DFT results

monoclinic SnZnO2 (Cm, No. 8) was studied in SevenNet-0+D3(BJ) (machine-learned potential), where its lowest optical phonon at the zone centre (negative if imaginary) equals 55.54 cm⁻¹.

monoclinic TaWMoSi6 (Cm, No. 8) was studied in SevenNet-0 (machine-learned potential), where its lowest optical phonon at the zone centre (negative if imaginary) equals 82.17 cm⁻¹.

Within DFT-LDA, AlB2N2P (Cm) is found to have a lowest optical phonon at the zone centre (negative if imaginary) of 184.6 cm⁻¹.

Within SevenNet-l3i5 (machine-learned potential), orthorhombic tin monosulfide (Pnma, No. 62) (-2% axial strain in the [001] direction) is found to have a lowest optical phonon at the zone centre (negative if imaginary) of 22.90 cm⁻¹.